Calculated properties

According to TM, a nanosheet of scandium indium sulfide ScInS3 in Cmc2_1, no. 36 (layer count 1) has a computed smallest valence-to-conduction band gap at the same k-point of 2.207 eV. According to DFT-HSE06, the (11-20) surface of HgGeS in P3m1 (5.3 Å film) has a computed smallest valence-to-conduction band gap at the same k-point of 1.806 eV. At the HSEsol level, a (100)-oriented ordered Cd0.8Hg0.2S0.6Se0.4 surface in Imm2, no. 44 (t_film = 8.4 Å) shows a computed smallest valence-to-conduction band gap at the same k-point of 2.136 eV. According to HISS+SOC, a nanosheet of ordered W0.4Mo0.6S1.8Se0.2 in Cm, no. 8 (layer count 1) has a computed smallest valence-to-conduction band gap at the same k-point of 2.005 eV and a hole effective mass mh* harmonically averaged over directions of 0.356 m_e. At the HISS level, the (010) face of potassium zirconium fluoride K2ZrF6 in C2/c, no. 15 (t_film = 11.4 Å) shows a computed smallest valence-to-conduction band gap at the same k-point of 8.966 eV. According to DFT-HSE06, the (11-20) face of tungsten molybdenum aluminum nitride WMo2AlN4 in P3m1, no. 156 (t_film = 5.9 Å) has a computed smallest valence-to-conduction band gap at the same k-point of 0.533 eV. According to DFT-HSE06, a (110)-cut slab of beryllium tin antimonide BeSnSb2 (approximately 11 Å thick, indexed in the unit cell of the ordered structure) has a computed smallest valence-to-conduction band gap at the same k-point of 0.672 eV. According to HSE12s, the (11-20) surface of Ga4AlN2P3 in R3m (5.4 Å film) has a computed smallest valence-to-conduction band gap at the same k-point of 1.636 eV.